When monoclinic Sn2Pd2La (C2/m) is calculated with r2SCAN, the mean distance between the lanthanum site and the 18 closest atoms is 3.601 angstrom.